Simulation summary

Crystal & Case & Method & Result \\
\hline
first intermediate in the aqueous oxidation of the Si-Ge bond of Si(OH)3-Ge(GeH3)3 (a cluster model of SiGe) by peracetic acid & 3 further explicit waters, etchant at 1 mol/L, multistep oxidation; at this point: adduct & ωB97M-V/SMD//B3LYP-D4 & Wiberg index of the scissile Si–Ge bond to the leaving group 0.75; IAO charge on the central Si atom 1.61 e; charge of the departing Ge atom in the intrinsic atomic orbital basis -0.23 e \\
intermediate on the aqueous H$_2$O$_2$ oxidation pathway for the Si-Ge bond of the Si(OH)F$_2$-GeH$_3$ cluster representing SiGe & 3 further explicit waters, etchant at 1 mol/L, multistep oxidation; at this point: adduct & ωB97M-V/SMD//B3LYP-D4 & Wiberg index of the scissile Si–Ge bond to the leaving group 0.84; IAO charge on the central Si atom 1.65 e; charge of the departing Ge atom in the intrinsic atomic orbital basis 0.11 e \\
TS1 (aqueous Si–Ge cleavage by NH$_2$O⁻, SiH(GeH$_3$)(OH)-GeH$_3$ cluster model of SiGe) & 3 further explicit waters, etchant at 1 mol/L, associative path; at this point: Si-O forms and H transfer & ωB97M-V/SMD//B3LYP-D4 & Wiberg index of the scissile Si–Ge bond to the leaving group 0.92; IAO charge on the central Si atom 0.80 e; charge of the departing Ge atom in the intrinsic atomic orbital basis 0.16 e; Wiberg index for the partially formed Si-O bond 0.17 \\